Calculated properties

Ga₈As₇N (F4̄3m) was studied in r²SCAN, where its bulk modulus B_0 equals 77 GPa.

RbAuBr₂Cl (C2/m) was studied in r2SCAN+rVV10, where its bulk modulus B_0 equals 20 GPa.

Within r²SCAN, Ti3VRu4 (Pmmm) is found to have a bulk modulus B_0 of 233 GPa.

LaSc₂MgCu₄ (R3̄m) was studied in r²SCAN, where its bulk modulus B_0 equals 62 GPa.

Within r2SCAN+rVV10, InAlTe3 (Cc) is found to have a bulk modulus B_0 of 26 GPa.

Within r2SCAN+U, CoCr₃P₆Te₂O₂₄ (P1) is found to have a bulk modulus B_0 of 58 GPa.

Within r²SCAN, MgPt₇ (Fm3̄m) is found to have a bulk modulus B_0 of 241 GPa.

YBi3Cr4O12 (Pm) was studied in r2SCAN+U, where its bulk modulus B_0 equals 194 GPa.

CoFeSbO₆ (P3̄1c) was studied in r2SCAN+U, where its bulk modulus B_0 equals 197 GPa.

MnPdCuAu (I4̄m2) was studied in r²SCAN, where its bulk modulus B_0 equals 151 GPa.

Ba₂GaNbO₆ (Fm3̄m) was studied in r²SCAN, where its bulk modulus B_0 equals 169 GPa.

Within r²SCAN, Hf₃Zr₃NiSn₂ (P6̄2m) is found to have a bulk modulus B_0 of 122 GPa.